When AgAuAlAsS4 [P1] is calculated with DFT-PBEsol (remark: doubtful: the cell and its end members may not have kept one structure), the energy of mixing from Ag2AlAsS4 and Au2AlAsS4 in the P1 structure is 0.469 meV/atom.